We ran r2SCAN+rVV10 on orthorhombic carbon dioxide [Pbcn] (remark: doubtful) and found that its hole eff. mass (directional harmonic avg.) is 2.776 m_0.
We ran DFT-PBEsol on α-tungstia [P4/ncc] (remark: doubtful: the cell's symmetry or starting geometry may have kept it from a lower structure) and found that its hole eff. mass (directional harmonic avg.) is 1.633 m_0.
When MgZnO2 [Cm] (+1.6% biaxial strain in the (001) plane, other dimensions held) is calculated with DFT-PBEsol (remark: doubtful), the hole eff. mass (directional harmonic avg.) is 0.864 m_0.
We ran r2SCAN+D3(BJ) on SbGaCl6 [C2] and found that its hole eff. mass (directional harmonic avg.) is 2.570 m_0 and its median optical excitation energy is 6.673 eV.
We ran DFT (LDA) on triclinic C10H7Sb3 [P-1] (remark: doubtful) and found that its hole eff. mass (directional harmonic avg.) is 1.584 m_0.
When tetragonal Tl2SeCl4Br2 [I4/mmm] (+3% (001) biaxial strain, out-of-plane dimension fixed) is calculated with DFT (LDA) (remark: doubtful), the hole eff. mass (directional harmonic avg.) is 1.440 m_0.
We ran DFT-r2SCAN on cubic CdBa2SeO6 [Fm-3m] (remark: doubtful) and found that its hole eff. mass (directional harmonic avg.) is 1.508 m_0.
We ran DFT-PBEsol on orthorhombic Ag3PSe4 [Pmn2_1] (+1.5% (001) biaxial strain) (remark: doubtful: the gap is so narrow that the bands may be inverted) and found that its hole eff. mass (directional harmonic avg.) is 0.774 m_0.
We ran optB88-vdW on trigonal AlAsSiS [P3m1] (-0.5% (0001) biaxial strain) and found that its hole eff. mass (directional harmonic avg.) is 0.551 m_0.
We ran rSCAN on tetragonal AuRbCs4O2S [P4/mmm] (remark: doubtful) and found that its hole eff. mass (directional harmonic avg.) is 1.780 m_0.
We ran WC on Cu2HgTiS4 [I-42m] (+1.5% uniaxial strain along [100]) (remark: doubtful) and found that its hole eff. mass (directional harmonic avg.) is 0.597 m_0.
When tetragonal Ca2Sr2Sb2S [I4/mmm] is calculated with BEEF-vdW, the hole eff. mass (directional harmonic avg.) is 0.368 m_0.
When AgBC4N4 [P-43m] is calculated with WC (remark: doubtful), the hole eff. mass (directional harmonic avg.) is 4.078 m_0.
We ran DFT-r2SCAN on orthorhombic Zn3Mg2S5 [Imm2] (+1% uniaxial deformation along [010], cell otherwise fixed) and found that its hole eff. mass (directional harmonic avg.) is 0.569 m_0, its energy difference ΔE with respect to the unstrained lattice is 0.680 meV/atom and its axial stress under uniaxial loading (tensile positive) is 1.171 GPa.
We ran BEEF-vdW on triclinic CuAg2PO4 [P1] (+1.6% [001] uniaxial strain) and found that its hole eff. mass (directional harmonic avg.) is 2.782 m_0.
We ran DFT-PBEsol on rhombohedral Al4In3P4As3 [R3m] (pressurized to 1.5 GPa) and found that its hole eff. mass (directional harmonic avg.) is 0.215 m_0.
When triclinic PdZr2S6 [P-1] is calculated with rev-vdW-DF2, the hole eff. mass (directional harmonic avg.) is 0.651 m_0.
We ran DFT-r2SCAN on CaFeF5 [Immm] (remark: doubtful) and found that its hole eff. mass (directional harmonic avg.) is 2.215 m_0.
When PbHfS3 [R3c] (-2.4% biaxial strain in the (0001) plane) is calculated with DFT (LDA), the hole eff. mass (directional harmonic avg.) is 0.554 m_0.
When Ca3GeO5 [I4/mcm] is calculated with DFT-r2SCAN (remark: doubtful), the hole eff. mass (directional harmonic avg.) is 1.519 m_0.
When orthorhombic TiAu2K2Se4 [C222] is calculated with TASK, the hole eff. mass (directional harmonic avg.) is 0.574 m_0 and the median optical excitation energy is 5.186 eV.
When tetragonal InCs2H5 [P4/mmm] (-1% [110] uniaxial strain) is calculated with mTASK (remark: doubtful: the differences between the cells may be largely numerical noise or rounding), the hole eff. mass (directional harmonic avg.) is 1.408 m_0.
We ran DFT-r2SCAN on Ba5Bi2OS [P4/mmm] and found that its hole eff. mass (directional harmonic avg.) is 0.238 m_0, its G_VRH is 21.48 GPa, its Hill-averaged Young's modulus is 53.68 GPa, its elastic stiffness constant C11 is 67.83 GPa and its elastic stiffness constant C12 is 18.64 GPa.
We ran DFT (LDA) on trigonal PbMg2Cl6 [P-31m] (-1.5% (0001) biaxial strain) (remark: doubtful) and found that its hole eff. mass (directional harmonic avg.) is 0.960 m_0.